Within EAM (force field), Ti2TaMo5 (space group P4/mmm) is found to have a bulk modulus of 209 GPa.
NbIr2 (space group Fd-3m) was studied in PBEsol, where its bulk modulus equals 309 GPa.
Within PET-OMat-S (machine-learned potential), GaAl5P5N (space group P3m1) is found to have a bulk modulus of 87 GPa.
Within MACE-MPA-0 (machine-learned potential), Cr5Fe3 (space group Cmmm) is found to have a bulk modulus of 173 GPa.
CO2 (space group P42/mnm) (P = 4 GPa) was studied in rVV10, where its bulk modulus equals 34 GPa. In the lab, CO2 (I, Pa-3) shows a bulk modulus of 6 GPa (high-pressure phase, zero-pressure value).
Within vdW-DF-C09, LiNbIrTl (space group F-43m) (on the lattice of LiNbIrAl) is found to have a bulk modulus of 277 GPa.
Ti2MnRh2AuGa2 (space group P-4m2) was studied in PET-OMat-S (machine-learned potential), where its bulk modulus equals 171 GPa.
Within r2SCAN, Hf4N3 (space group C2/m) is found to have a bulk modulus of 233 GPa.
ScPt6Zn (space group P4/mmm) was studied in HSEsol, where its bulk modulus equals 248 GPa.
Ir8Li3ZnGe4 (space group I4/mmm) (in the unit cell of Co8Li3ZnGe4) was studied in MACE-MPA-0 (machine-learned potential), where its bulk modulus equals 402 GPa.
Within PBEsol, TaNb2Cr4Mo (space group Pmmm) is found to have a bulk modulus of 231 GPa.
Within PET-MAD-S 1.6 (machine-learned potential), RbIF6 (space group R-3m) is found to have a bulk modulus of 14 GPa.
Within SG4, NiCu7 (space group I4/mmm) is found to have a bulk modulus of 173 GPa.
Within SevenNet-0 (machine-learned potential), RbSeO2F (space group P21/m) is found to have a bulk modulus of 11 GPa.
Ta2Mo5 (space group C2/m) (on the lattice of V2Mo5) was studied in MACE-MPA-0 (machine-learned potential), where its bulk modulus equals 473 GPa.
NbAuIn (space group P63/mmc) was studied in r2SCAN, where its bulk modulus equals 151 GPa.
Within PET-OMat-S (machine-learned potential), Cs2InI5 (space group P4/mmm) is found to have a bulk modulus of 7 GPa.
RbFeF6 (space group R-3m) was studied in PBEsol, where its bulk modulus equals 16 GPa.
BaMoSe4 (space group I41/a) was studied in PET-MAD-S 1.6 (machine-learned potential), where its bulk modulus equals 28 GPa.
NiF3 (space group Pm-3m) was studied in SOGGA, where its bulk modulus equals 110 GPa.
BaNi2Si (space group P63/mmc) was studied in PBEsol, where its bulk modulus equals 80 GPa.
Within PBEsol, WTa5Ag2 (space group P-4m2) is found to have a bulk modulus of 210 GPa.
Ce2S2Te (space group P-3m1) was studied in PBEsol, where its bulk modulus equals 57 GPa.
Within PBEsol, Nb3W2 (space group C2/m) is found to have a bulk modulus of 234 GPa.
RhPdAs (space group P4/nmm) was studied in r2SCAN, where its bulk modulus equals 166 GPa.
ZrRhGa (space group P-62m) was studied in SevenNet-l3i5 (machine-learned potential), where its bulk modulus equals 144 GPa.
ThNF (space group R-3m) was studied in HSE06, where its bulk modulus equals 143 GPa.
Co3PtCu3 (space group R3m) was studied in EAM (force field), where its bulk modulus equals 147 GPa.
CdGeTeO6 (space group P312) was studied in r2SCAN, where its bulk modulus equals 139 GPa.
Mn2NiPd (space group P4/nmm) was studied in PET-OMat-S (machine-learned potential) (remark: not the ground state), where its bulk modulus equals 189 GPa.
Within MACE-MPA-0 (machine-learned potential), YPd5Se (space group P4/mmm) is found to have a bulk modulus of 114 GPa.
Ca2C (space group Fm-3m) was studied in PET-OMAD-S (machine-learned potential), where its bulk modulus equals 56 GPa.